{"formula": "Fe4MnSi7", "sg": "No. 12", "case": "far pair", "xc": "DFT-PBEsol", "electronic DOS in a window of about ±0.4 eV centered on the Fermi energy [states/eV per atom]": 0.470, "spin polarization ratio near the Fermi energy [%]": 1.76, "total spin magnetic moment of the cell [Bohr magnetons]": 6.722, "highest spin moment of any atom [Bohr magnetons]": 2.756, "energy change ΔE on forming the pair from isolated defects [eV]": -0.275}
{"formula": "Cd3SnS4", "sg": "No. 123", "case": "neutral Vac_S (next to 5 Cd and 1 Sn), 32-atom cell", "xc": "DFT (LDA)", "electronic DOS in a window of about ±0.4 eV centered on the Fermi energy [states/eV per atom]": 0.155}
{"formula": "TiPdIn", "sg": "No. 189", "xc": "DFT-PBEsol", "electronic DOS in a window of about ±0.4 eV centered on the Fermi energy [states/eV per atom]": 0.758, "shear modulus (VRH average) [GPa]": 51.84, "VRH-averaged elastic modulus E [GPa]": 138.1, "elastic constant C11 [GPa]": 229.6, "elastic constant C12 [GPa]": 116.1, "elastic constant C13 [GPa]": 107.5}
{"formula": "Zr2CoSi", "sg": "Pmc21", "xc": "DFT-r2SCAN", "electronic DOS in a window of about ±0.4 eV centered on the Fermi energy [states/eV per atom]": 0.858}